First-principles data

CdSnSbP [Cc], electron carriers; HSE06 + spin-orbit coupling; (PF/τ)_max (300 K): 0.86 ×10¹⁰ W/(m K² s); (PF/τ)_max (600 K): 6.2 ×10¹⁰ W/(m K² s); (PF/τ)_max (900 K): 21 ×10¹⁰ W/(m K² s)
half-Heusler HfIrSb, free holes; HSE06 + spin-orbit coupling; (PF/τ)_max (300 K): 6.8 ×10¹⁰ W/(m K² s); (PF/τ)_max (600 K): 22 ×10¹⁰ W/(m K² s); (PF/τ)_max (900 K): 49 ×10¹⁰ W/(m K² s)
Ba3ZnON2 [P4/mmm], electron carriers; r2SCAN + spin-orbit coupling (remark: The undoped crystal's own electrons and holes change the coefficient by 10 μV/K or more up to 10¹⁸ per cm³ at 600 K and up to 10¹⁹ at 900 K, and the second set's often at heavier doping and lower temperature too. Those values hang on the gap, and on giving electrons and holes the same relaxation time. r2SCAN usually makes a gap too narrow. HSE06 gives these bands a gap of 1.21 eV); (PF/τ)_max (300 K): 8.2 ×10¹⁰ W/(m K² s); (PF/τ)_max (600 K): 24 ×10¹⁰ W/(m K² s); (PF/τ)_max (900 K): 48 ×10¹⁰ W/(m K² s)
α-PbO2-type MgF2, electron carriers; r2SCAN + spin-orbit coupling; (PF/τ)_max (300 K): 3.1 ×10¹⁰ W/(m K² s); (PF/τ)_max (600 K): 8.6 ×10¹⁰ W/(m K² s); (PF/τ)_max (900 K): 16 ×10¹⁰ W/(m K² s)